| Formula | System | Functional | Remark | Atomic spin population (Voronoi partitioning) [electrons] |
|---|---|---|---|---|
| cubic gallium monophosphide | missing P atom, charge 0, spin 1/2, about Cs symmetry, nucleus: P with 4 Ga at 2.35 to 2.39 Å, 4.54 Å from the atom with the most spin, mean of 2 alike | DD-PBE0 on HSE06 geometries | this charge is never the stable one | 0.026 |